First-principles data

Calculations on polar orthorhombic (Pca21) HfO2 with Sr on 3.12% of the cation sites and compensating vacancies on 1.56% of the O sites ((001) film at +3% biaxial strain, one quasi-random Hf31SrO63 cell, single domain, axis 1 the long one and 3 along the polarization as counted from fluorite) with DFT (LDA) (remark: not checked against measurements) yield an e33 piezoelectric coefficient of -2.41 C m⁻², an e31 piezoelectric coefficient of -3.26 C m⁻², an e32 piezoelectric coefficient of -2.14 C m⁻², an e15 piezoelectric coefficient of -0.68 C m⁻² and an e24 piezoelectric coefficient of 0.34 C m⁻².